Formula, Space group, Functional, Remark, Highest Γ-point phonon frequency [cm⁻¹]
TiVW, P4/nmm, DFT-PBEsol, without LO-TO splitting, 278